[B3LYP-D4/C-PCM] seventh intermediate in the aqueous cleavage of the Si-N bond of Si(NH2)3-N(SiH3)2 (a cluster model of silicon nitride) by HF with H3PO4, 3 further explicit waters, etchant at 1 mol/L, its parts already together, associative path; at this point: adduct: Si-N distance (bond to the leaving group) = 1.739 Å, Si-O distance (new bond) = 1.630 Å, angle between the new bond and the bond to the leaving group = 120 degrees
[ωB97X-D3(BJ)] transition state of the gas-phase silylation Hf(N(CH3)2)3Cp + Si2H6 → Hf(N(CH3)2)2(SiH3)Cp + SiH3N(CH3)2, singlet path: Si-N distance (forming bond) = 1.85 Å, Si-N Mayer bond order (forming bond) = 0.77
[B3LYP-D4/C-PCM] earliest intermediate in H3O⁺-mediated aqueous hydrolysis of the Si-N linkage of the silicon nitride cluster model SiF3-NHSiH3, 1 further explicit water, etchant at 1 mol/L, associative path; at this point: adduct: Si-N distance (bond to the leaving group) = 1.906 Å, Si-O distance (new bond) = 1.792 Å, angle between the new bond and the bond to the leaving group = 176 degrees
[B3LYP-D4/C-PCM] the second transition state in the aqueous cleavage of the Si-N bond of Si(NH2)(OH)2-N(SiH3)2 (a cluster model of silicon nitride) by HF2⁻ with NH4⁺, 3 further explicit waters, etchant at 1 mol/L, its parts already together, associative path; at this point: Si-F forms: Si-N distance (bond to the leaving group) = 1.780 Å, magnitude of the imaginary frequency = 109 cm-1, Si-F distance (forming bond) = 2.456 Å, angle between the forming bond and the bond to the leaving group = 169 degrees